Calculated properties

Task: estimate the r2SCAN+D3(BJ) result for monoclinic V2AgGa (P2_1/m).
Answer: calculated band gap Eg 0.00 eV